Calculated properties

Within r2SCAN + T-matrix and Boltzmann transport, Cu_Si in 3C-SiC in F-43m, No. 216 (charge state -1, 2 unpaired electrons, free-carrier scattering neglected) (remark: this method missed its lab check on dopants that give free carriers; the defect's scattering is probably a little low; leaves out scattering by the defect's spin or reorientation; may not be converged in the phonon mesh; rough, as its electronic state depends on the k-points; sensitive to a small gap between the defect's levels) is found to have a defect density required to reduce the lattice thermal conductivity by 10% at 300 K of 9.8e+17 cm^-3 and a defect density required to reduce the lattice thermal conductivity by 50% at 300 K of 2.3e+19 cm^-3.
Ir_Al in AlN (defects with charge -1 and 3 unpaired electrons, no phonon scattering by free carriers, mean over crystal directions) was studied in r2SCAN + T-matrix and Boltzmann transport (remark: this method missed its lab check on dopants that give free carriers; the defect's scattering is probably a little low; leaves out scattering by the defect's spin or reorientation), where its defect density required to reduce the lattice thermal conductivity by 10% at 300 K equals 1.9e+18 cm^-3 and its defect density required to reduce the lattice thermal conductivity by 50% at 300 K equals 4e+19 cm^-3.